Calculated properties

tetragonal Pb4Bi2O (I4/mmm) by DFT-PBEsol => K0 52 GPa